[r²SCAN shifted to the HSE06 gap] SrAg2PdF6 (P21/c): direct absorption edge (α = 1 μm⁻¹) = 3.22 eV, computed offset of the absorption onset above the band gap = 0.09 eV, direct absorption edge (α = 10 μm⁻¹) = 3.33 eV, optical absorption coefficient for vertical transitions at a wavelength of 589 nm = 0.00 per μm, ideal solar cell efficiency for a 0.5 μm thick absorber with direct absorption only = 2.6 %
[r²SCAN+U shifted to the HSE06 gap] rhombohedral MnTi3Sn2(PO4)6 (R3): direct absorption edge (α = 1 μm⁻¹) = 2.94 eV, computed offset of the absorption onset above the band gap = 0.04 eV, direct absorption edge (α = 10 μm⁻¹) = 3.50 eV, optical absorption coefficient for vertical transitions at a wavelength of 589 nm = 0.00 per μm, ideal solar cell efficiency for a 0.5 μm thick absorber with direct absorption only = 2.9 %
[r²SCAN shifted to the HSE06 gap] monoclinic Rb2Be(SO4)2·2H2O (P2_1/c): direct absorption edge (α = 1 μm⁻¹) = 8.46 eV, computed offset of the absorption onset above the band gap = 1.46 eV, direct absorption edge (α = 10 μm⁻¹) = 9.36 eV, optical absorption coefficient for vertical transitions at a wavelength of 589 nm = 0.00 per μm, ideal solar cell efficiency for a 0.5 μm thick absorber with direct absorption only = 0.0 %
[r²SCAN+rVV10 shifted to the HSE06 gap] monoclinic C18H18Cl2N2 (P2_1/c): direct absorption edge (α = 1 μm⁻¹) = 3.54 eV, computed offset of the absorption onset above the band gap = 0.08 eV, direct absorption edge (α = 10 μm⁻¹) = 3.56 eV, optical absorption coefficient for vertical transitions at a wavelength of 589 nm = 0.00 per μm, ideal solar cell efficiency for a 0.5 μm thick absorber with direct absorption only = 1.1 %
[r²SCAN+rVV10 shifted to the HSE06 gap] Rb3InBr4 (I4/mmm): direct absorption edge (α = 1 μm⁻¹) = 3.33 eV, computed offset of the absorption onset above the band gap = 0.03 eV, direct absorption edge (α = 10 μm⁻¹) = 3.46 eV, optical absorption coefficient for vertical transitions at a wavelength of 589 nm = 0.00 per μm, ideal solar cell efficiency for a 0.5 μm thick absorber with direct absorption only = 2.1 %
[r²SCAN shifted to the HSE06 gap] tetragonal BaHg2O2Cl2 (P4/mbm): direct absorption edge (α = 1 μm⁻¹) = 3.78 eV, computed offset of the absorption onset above the band gap = 0.75 eV, direct absorption edge (α = 10 μm⁻¹) = 4.48 eV, optical absorption coefficient for vertical transitions at a wavelength of 589 nm = 0.00 per μm, ideal solar cell efficiency for a 0.5 μm thick absorber with direct absorption only = 0.6 %
[r²SCAN shifted to the HSE06 gap] triclinic TlTiHF6 (P1): direct absorption edge (α = 1 μm⁻¹) = 5.07 eV, computed offset of the absorption onset above the band gap = 0.11 eV, direct absorption edge (α = 10 μm⁻¹) = 5.27 eV, optical absorption coefficient for vertical transitions at a wavelength of 589 nm = 0.00 per μm, ideal solar cell efficiency for a 0.5 μm thick absorber with direct absorption only = 0.0 %
[r²SCAN shifted to the HSE06 gap] tetragonal KBr2F11 (I4/mcm): direct absorption edge (α = 1 μm⁻¹) = 4.47 eV, computed offset of the absorption onset above the band gap = 0.01 eV, direct absorption edge (α = 10 μm⁻¹) = 4.49 eV, optical absorption coefficient for vertical transitions at a wavelength of 589 nm = 0.00 per μm, ideal solar cell efficiency for a 0.5 μm thick absorber with direct absorption only = 0.0 %
[r²SCAN shifted to the HSE06 gap] NaBe2(BO3)F2 (C2): direct absorption edge (α = 1 μm⁻¹) = 8.64 eV, computed offset of the absorption onset above the band gap = 0.66 eV, direct absorption edge (α = 10 μm⁻¹) = 9.74 eV, optical absorption coefficient for vertical transitions at a wavelength of 589 nm = 0.00 per μm, ideal solar cell efficiency for a 0.5 μm thick absorber with direct absorption only = 0.0 %
[r²SCAN+U shifted to the HSE06 gap] orthorhombic NaFeF3 (Pnma): direct absorption edge (α = 1 μm⁻¹) = 6.18 eV, computed offset of the absorption onset above the band gap = 2.51 eV, direct absorption edge (α = 10 μm⁻¹) = 6.33 eV, optical absorption coefficient for vertical transitions at a wavelength of 589 nm = 0.00 per μm, ideal solar cell efficiency for a 0.5 μm thick absorber with direct absorption only = 0.0 %
[r²SCAN shifted to the HSE06 gap] Rb3Ho(BO3)2 (P-3m1) (remark: 4f levels left out): direct absorption edge (α = 1 μm⁻¹) = 5.43 eV, computed offset of the absorption onset above the band gap = 1.07 eV, direct absorption edge (α = 10 μm⁻¹) = 7.20 eV, optical absorption coefficient for vertical transitions at a wavelength of 589 nm = 0.00 per μm, ideal solar cell efficiency for a 0.5 μm thick absorber with direct absorption only = 0.0 %
[r²SCAN+rVV10 shifted to the HSE06 gap] monoclinic K2MgP2S6 (P2_1/c): direct absorption edge (α = 1 μm⁻¹) = 4.44 eV, computed offset of the absorption onset above the band gap = 0.27 eV, direct absorption edge (α = 10 μm⁻¹) = 4.69 eV, optical absorption coefficient for vertical transitions at a wavelength of 589 nm = 0.00 per μm, ideal solar cell efficiency for a 0.5 μm thick absorber with direct absorption only = 0.0 %